Task: estimate the r2SCAN+rVV10 result for the etch step (*Ge)GeHCl2 + H2O(g) → *GeH + GeHCl2(OH)(g) (H2O breaking the last Ge-Ge back bond) on Ge(111):H (1 H per top Ge) (1.25 nm² surface cell) (remark: its k-points omit Γ, so the gap may be too wide).
Answer: slab valence band maximum (VBM) including surface states, relative to vacuum, before reaction -5.13 eV, slab LUMO energy vs. vacuum before the reaction step -3.64 eV and position of the slab's highest occupied electronic level after the step and loss of any gaseous product (vacuum level set to zero) -4.69 eV

Task: estimate the r2SCAN+rVV10 result for the reaction Sn-O-H* + TiCl4 → Sn-O-TiCl3* + HCl (next cycle's ligand exchange; following O-H* + SnCl4 → O-SnCl3* + HCl and then O-SnCl3* + H2O → O-SnCl2(OH)* + HCl and then O-SnCl2(OH)* + H2O → O-SnCl(OH)2* + HCl and then O-SnCl(OH)2* + H2O → O-Sn(OH)3* + HCl; the grafted Sn is bonded to one O and one OH of the surface) on α-cristobalite SiO2(101) with a single-silanol surface concentration of 4.9 × 10¹⁴ cm⁻² (1.63 nm² supercell) (remark: the starting surface has a lower form).
Answer: highest occupied orbital energy E_HOMO of the unreacted slab (vacuum level at zero) -7.86 eV, energy of the slab's lowest unoccupied state relative to the vacuum level before reaction -2.91 eV and change in outward dipole moment per cell from the initial surface to the transition state -0.32 e Å

Q: What does r2SCAN+rVV10 give for the etch step (*N)2Si(OH)2 + HF(g) → (*N)SiF(OH)2 + *NH (HF breaking the Si-N back bond; once the site has reacted with 1 H2O; the site also has a dative bond to *NH2) on (0001) surface of β-Si3N4 terminated by NH2 (6.0 nm⁻²) and NH (6.0 nm⁻²) (1.50 nm² surface cell)?
A: The slab valence band maximum (VBM) including surface states, relative to vacuum, before reaction is -4.41 eV, the slab LUMO energy vs. vacuum before the reaction step is -0.59 eV and the change in outward dipole moment per cell from the initial surface to the transition state is -0.03 e Å.

Q: What does r2SCAN+rVV10 give for the reaction O-H* + Si2Cl6 → O-Si(SiCl3)Cl2* + HCl (first ligand exchange; SiCl3 = trichlorosilyl) on hydroxylated MgO(111), with 13.1 bridging OH per nm² (0.91 nm² supercell)?
A: The highest occupied orbital energy E_HOMO of the unreacted slab (vacuum level at zero) is -3.81 eV, the energy of the slab's lowest unoccupied state relative to the vacuum level before reaction is -0.59 eV, the ε_HOMO of the product slab relative to the vacuum level after removal of any volatile product is -5.40 eV and the position of the reacted slab's lowest empty electronic state relative to E_vac after release of any product gas is -2.11 eV.

Task: estimate the r2SCAN+rVV10 result for the reaction N-H* + Sn(NMe2)4 → N-Sn(NMe2)3* + HNMe2 (first ligand exchange) on NH2-functionalized Si(100)-(2×1) with one NH2/H pair on each dimer, identically oriented throughout the row (1.18 nm² supercell) (remark: its k-points omit Γ, so the gap may be too wide).
Answer: highest occupied orbital energy E_HOMO of the unreacted slab (vacuum level at zero) -4.53 eV, energy of the slab's lowest unoccupied state relative to the vacuum level before reaction -3.01 eV and ε_HOMO of the product slab relative to the vacuum level after removal of any volatile product -4.04 eV

Q: What does r2SCAN+rVV10 give for the etch step (*Si)CH3 → *SiH + CH2(g) (CH2 leaving; once the site has reacted with 2 H2) on 4H-SiC(000-1), with one H on each top C atom (0.98 nm² cell) (remark: on the hexagonally stacked one of this polytype's two terraces)?
A: The slab valence band maximum (VBM) including surface states, relative to vacuum, before reaction is -4.30 eV and the slab LUMO energy vs. vacuum before the reaction step is -1.42 eV.

Q: What does r2SCAN+rVV10 give for the etch step (*Ge)2(*SiCl)GeCl → (*Ge)2GeCl2 + *Si (Cl moving from its neighbour; once the site has reacted with 1 Cl2) on Si0.5Ge0.5(100) p(2×2), clean, with buckled (asymmetric) dimers (1.22 nm² surface cell) (remark: its k-points omit Γ, so the gap may be too wide; one random arrangement of the alloy)?
A: The slab valence band maximum (VBM) including surface states, relative to vacuum, before reaction is -5.67 eV and the slab LUMO energy vs. vacuum before the reaction step is -5.00 eV.

Task: estimate the r2SCAN+rVV10 result for the reaction H2S(g) → SH* + H* (dissociative adsorption; SH goes to the Ga atom and H to the P atom) at the two atoms of one dimer (bare Ga and bare P) on clean GaP (001) 2×4 mixed-dimer structure (2.36 nm² supercell) (remark: its k-points omit Γ, so the gap may be too wide).
Answer: highest occupied orbital energy E_HOMO of the unreacted slab (vacuum level at zero) -4.89 eV and energy of the slab's lowest unoccupied state relative to the vacuum level before reaction -3.41 eV

Q: What does r2SCAN+rVV10 give for the reaction N-AlCl2* + NH2 → N-AlCl(NH2)* + Cl (ligand's substitution by a radical; following N-H* + AlCl3 → N-AlCl2* + HCl; the grafted Al is bonded to one N and two NH2 of the surface) on AlN(10-10) with NH2 and H coadsorbed on all surface Al and N sites, respectively (one per site) (0.93 nm² supercell)?
A: The highest occupied orbital energy E_HOMO of the unreacted slab (vacuum level at zero) is -6.15 eV, the energy of the slab's lowest unoccupied state relative to the vacuum level before reaction is -2.15 eV and the change in outward dipole moment per cell from the initial surface to the transition state is 0.48 e Å.

Q: What does r2SCAN+rVV10 give for the etch step *InF4 + *O + HF(g) + H2O(g) → *InF4-F + *O-H + H2O(g) (HF splitting its H-F bond over InF4 and O, with H2O as the proton's relay) on In2O3(111) (bixbyite), fluorinated with 10.1 F atoms per nm² (1.78 nm² surface cell) (remark: one edge is a state of the slab's back; the surface has many forms, and lower ones may exist)?
A: The slab valence band maximum (VBM) including surface states, relative to vacuum, before reaction is -7.67 eV and the slab LUMO energy vs. vacuum before the reaction step is -6.16 eV.

Q: What does HSE06//r2SCAN+rVV10 give for the clean In0.5Ga0.5As(110) surface after uptake of 11.0 Cl atoms/nm² (1.46 nm² surface cell) (remark: a rebuilt layer, which a real surface needn't reach; r2SCAN+rVV10 missed its lab check on level shifts; the alloy is an ordered stand-in)?
A: The valence band maximum of the slab relative to vacuum is -7.27 eV and the vacuum-aligned CBM energy of the slab is -5.74 eV.

Q: What does r2SCAN+rVV10 give for the reaction O-H* + InEt3 → O-InEt2* + C2H6 (first ligand exchange) on hydroxylated α-Al2O3(0001) with 15.3 bridging OH per nm² (1.37 nm² supercell)?
A: The ε_HOMO of the product slab relative to the vacuum level after removal of any volatile product is -4.96 eV, the position of the reacted slab's lowest empty electronic state relative to E_vac after release of any product gas is -0.94 eV and the net change over the step in the simulation cell's out-of-plane dipole (positive outwards, initial surface to final surface, any gas-phase product removed) is -0.39 e Å.